Compound  Symmetry  Functional  Result
PbBi  P-6m2  PBE+D3  bulk modulus B 48 GPa
ordered In0.25Al0.75N  P3m1  GW (G0W0@PBEsol)  calculated minimum direct band gap 2.599 eV